Simulation summary

When silicon aluminum boron oxynitride glass (Si0.58Al0.33B0.09O0.804N0.658) is calculated with r2SCAN+rVV10 (remark: a learned potential made the glass), the density (d) is 2.844 g/cm³, the E is 164 GPa, the average coordination number of the cations is 4.03, the mean bond length is 1.730 angstrom and the energy of formation is -2.07 eV/atom.

When Sn0.69Al0.31Ox glass is calculated with r²SCAN (remark: a learned potential made the glass), the dielectric constant κ (static) is 13.7.

When Ge–Sb–Se glass (17 at.% Ge, 18 at.% Sb and 65 at.% Se) is calculated with r2SCAN+D3 (remark: a learned potential made the glass), the theoretical band gap excluding tail states is 1.73 eV.

We ran r2SCAN+rVV10 on Ga–In–As–Se glass (13 at.% Ga, 9 at.% In, 19 at.% As and 59 at.% Se) (remark: a learned potential made the glass) and found that its density (d) is 4.707 g/cm³, its E is 21.7 GPa, its average atomic coordination is 2.94, its mean bond length is 2.496 angstrom and its energy of formation is -0.336 eV/atom.

We ran r²SCAN on amorphous Ge15Sb10Se51Te24 (remark: a learned potential made the glass) and found that its dielectric constant κ (static) is 15.6.

When amorphous C64Si20N11H5 at 2.328 g/cm³ is calculated with r2SCAN+rVV10 (remark: a learned potential made the glass), the E is 197 GPa, the average atomic coordination is 3.28, the mean bond length is 1.640 angstrom, the energy of formation is 0.224 eV/atom and the pressure P is -1.8 GPa.

When Hf0.59Nb0.2Ti0.11Al0.1Ox glass is calculated with r2SCAN with HSE06's shift (remark: a learned potential made the glass), the theoretical Tauc bandgap Eg is 4.24 eV and the refractive index n at λ = 633 nm is 2.110.

When Sn–Ge–Se glass (15 at.% Sn, 27 at.% Ge and 58 at.% Se) is calculated with r2SCAN+rVV10 (remark: a learned potential made the glass), the density (d) is 4.836 g/cm³, the E is 21.6 GPa, the average atomic coordination is 2.80, the mean bond length is 2.533 angstrom and the energy of formation is -0.250 eV/atom.

We ran r2SCAN+rVV10 on Ga0.71Sn0.29Ox glass (remark: a learned potential made the glass) and found that its density (d) is 5.693 g/cm³, its E is 123 GPa, its average coordination number of the cations is 4.98, its mean bond length is 1.954 angstrom and its energy of formation is -1.91 eV/atom.

We ran r2SCAN+rVV10 on silicon calcium oxynitride glass (Si0.66Ca0.34O1.27N0.26) (remark: a learned potential made the glass) and found that its density (d) is 2.774 g/cm³, its E is 87.3 GPa, its average coordination number of the cations is 4.75, its mean bond length is 2.002 angstrom and its energy of formation is -2.78 eV/atom.

We ran r2SCAN+rVV10 on As–Se glass (43 at.% As and 57 at.% Se) (remark: a learned potential made the glass) and found that its density (d) is 4.436 g/cm³, its E is 15.4 GPa, its average atomic coordination is 2.43, its mean bond length is 2.430 angstrom and its energy of formation is -0.0301 eV/atom.

When amorphous Si91Al9 oxynitride with 60% N is calculated with r2SCAN with HSE06's shift (remark: a learned potential made the glass), the theoretical Tauc bandgap Eg is 5.08 eV and the refractive index n at λ = 633 nm is 1.851.

When Y0.61Zr0.39Ox glass is calculated with r2SCAN with HSE06's shift (remark: a learned potential made the glass), the theoretical Tauc bandgap Eg is 5.31 eV and the refractive index n at λ = 633 nm is 2.041.

We ran r2SCAN+rVV10 on Hf0.7Al0.15Mg0.15Ox glass (remark: a learned potential made the glass) and found that its density (d) is 8.082 g/cm³, its E is 155 GPa, its average coordination number of the cations is 5.98, its mean bond length is 2.065 angstrom and its energy of formation is -3.57 eV/atom.

When amorphous Mo57P25Si18 is calculated with r²SCAN (remark: a learned potential made the glass), the density (d) is 7.588 g/cm³, the average atomic coordination is 10.8, the mean bond length is 2.735 angstrom and the energy of formation is -0.232 eV/atom.

We ran r2SCAN with HSE06's shift on In0.72Zn0.19Hf0.09Ox glass (remark: a learned potential made the glass) and found that its refractive index n at λ = 633 nm is 2.119.

When Ge–Te glass (28 at.% Ge and 72 at.% Te) is calculated with r2SCAN+rVV10 (remark: a learned potential made the glass), the density (d) is 5.438 g/cm³, the E is 20.8 GPa, the average atomic coordination is 2.65 and the energy of formation is 0.0659 eV/atom.

When amorphous Ti54Al46 oxide is calculated with r²SCAN (remark: a learned potential made the glass), the dielectric constant κ (static) is 20.5.

When SiAlZnOx glass (Si:Al:Zn = 79:11:10) is calculated with r²SCAN (remark: a learned potential made the glass), the dielectric constant κ (static) is 4.73.

We ran r2SCAN with HSE06's shift on amorphous Zn35In26Si26Hf13 oxide (remark: a learned potential made the glass) and found that its refractive index n at λ = 633 nm is 1.893.

We ran r²SCAN on glassy W–Zr–B (51 at.% W, 13 at.% Zr and 36 at.% B) (remark: a learned potential made the glass) and found that its density (d) is 13.52 g/cm³, its average atomic coordination is 11.3, its mean bond length is 2.662 angstrom and its energy of formation is -0.0488 eV/atom.

We ran r2SCAN with HSE06's shift on amorphous Ge36Sb16Te31Se17 (remark: a learned potential made the glass) and found that its refractive index n at λ = 1550 nm is 4.621.

When amorphous Si36Al35Hf29 oxynitride with 20% N is calculated with r2SCAN with HSE06's shift (remark: a learned potential made the glass), the theoretical Tauc bandgap Eg is 4.79 eV and the refractive index n at λ = 633 nm is 1.853.

When Si0.62B0.23Zr0.15Ox glass is calculated with r2SCAN+rVV10 (remark: a learned potential made the glass), the density (d) is 2.602 g/cm³, the E is 58.5 GPa, the average coordination number of the cations is 3.99, the mean bond length is 1.660 angstrom and the energy of formation is -2.96 eV/atom.